First-principles data

- AgCsF<sub>6</sub>Pt in P312, trigonal: r²SCAN D<sub>calc</sub> 4.779 g/cm3, average nearest-neighbor distance 2.119 angstrom, unit-cell parameter a 6.030 angstrom, ⟨d<sub>NN</sub>⟩ (Cs site, 6-fold coordination) 2.985 angstrom